r2SCAN+rVV10 gives a vacuum-separated ZrO2 (011) slab containing 3 cation planes and constructed from the antipolar orthorhombic structure (space group Pbca) (indexed with a = 10.1 Å, b = 5.3 Å, c = 5.1 Å, no adsorbates) (remark: not checked against measurements) an energy of the parent bulk crystal relative to the bulk monoclinic (P21/c) phase of 21.0 meV per cation.
r2SCAN+rVV10 gives a t-Hf0.5Zr0.5O2 (110) slab in vacuum (P42/nmc, 4 cation layers) (hkl for a 3.6 × 3.6 × 5.2 Å cell, Hf/Zr planes alternating, 2 × (O → 2 F) per face per 26 Å²) (remark: not checked against measurements) an energy of the parent bulk crystal relative to the bulk monoclinic (P21/c) phase of 94.9 meV per cation.
one-shot HSE06 on r2SCAN+rVV10 orbitals and geometries predicts that a free-standing (111) film of 5 cation layers cut from polar orthorhombic (Pca21) HfO2 (polar axis c, 1×2 cell, with 1 × (F⁻ added on the positive face and O replaced by F on the negative face) per 90 Å² cell) (remark: not checked against measurements) has an energy of the parent bulk crystal relative to the bulk monoclinic (P21/c) phase of 71.9 meV per cation and an IP − IP_bare (each from the bulk valence band edge and averaged over both faces) of 0.17 eV.